Computed values

DFT-r2SCAN run on β-lithium ferrophosphate, neutral O vacancy (VO) (3-fold site), 28-atom simulation cell finished: largest displacement magnitude among host-lattice atoms = 0.213 Å